| formula | symmetry | theory | G$_{VRH}$ [GPa] | Young's modulus (Voigt–Reuss–Hill average) [GPa] | highest Γ-point phonon frequency of the simulation cell [cm⁻¹] | mixing energy relative to Sc$_2$BC$_2$ and Zr$_2$BC$_2$ in the I4/mmm structure [meV/atom] | polycrystalline Poisson's ratio ν (Hill average) | longitudinal wave velocity of the polycrystalline aggregate [km/s] |
|---|---|---|---|---|---|---|---|---|
| B2 C4 Sc3 Zr1 | Amm2 | PET-OMAD-S (machine-learned potential) | 75.61 | 194.3 | 1307 | -7.432 | 0.285 | 7.680 |